| compound | case | method | remark | Δγ_GB (specific resistance change from the clean GB) [fΩ m²] | area-normalized resistance [fΩ m²] | electron reflection coefficient R (mean) [%] | G/A (Landauer) [×10¹⁵ S/m²] |
|---|---|---|---|---|---|---|---|
| Ti in fcc Ir (at the Σ5 (001) twist GB) | substitutional at Ir site, 1.35 solute atoms/nm² | LAK + Landauer transport | the same calculation in r2SCAN missed its lab check on pure metals' clean boundaries; may not be converged | 0.078 | 0.702 | 58.3 | 0.8308 |